Simulation summary

Crystal  Space group  Case  Method  Result
cubic lanthanum hexaboride (LaB₆)  Pm3̄m  (111) surface plane, 11.9 Å film  DFT-PBEsol  average nearest-neighbor distance 1.832 Å; slab thickness d between the centres of the outermost atoms 10.25 Å; smallest interatomic separation 1.615 Å
orthorhombic ordered Hf₀.₂₅Zr₀.₂₅Ti₀.₅O₂  Imm2  Nb_Ti center (site 1 of 2), 1 in 6  DFT-PBE  ΔE_sub 1.42 eV
Sc5InN6  C2/m  -  DFT-PBE  average volume per atom 11.8 A^3/atom
rhombohedral CaPbTe₂(112̄0) surface  R3̄m  6.8 Å film  DFT-PBEsol  γ_surf 0.62 J/m²
CrVSe2Te2  P-6m2  -  rev-vdW-DF2  unit-cell parameter a 3.362 Å; lattice parameter c 13.30 Å
trigonal silver subfluoride (Ag₂F)  P3̄m1  (112̄0) surface plane, 5.8 Å film  DFT (LDA)  average nearest-neighbor distance 2.368 Å; slab thickness d between the centres of the outermost atoms 4.335 Å; smallest interatomic separation 2.364 Å
rhombohedral bismuth sulfide (Bi₂S₃)  R3̄m  free-standing 2D crystal, 1 layer  r2SCAN+D3(BJ)  conduction band minimum below the vacuum level 5.19 eV
orthorhombic Cu₃BrI₂(100) surface  Imm2  8.5 Å film  PW91  conduction band minimum below the vacuum level 2.86 eV